Simulation summary

[r2SCAN] BaSr3Mg2SbAs3 (Cm): average nearest-neighbor distance around Sb (CN = 2) = 2.956 angstrom, average nearest-neighbor distance around As (CN = 2) = 2.756 angstrom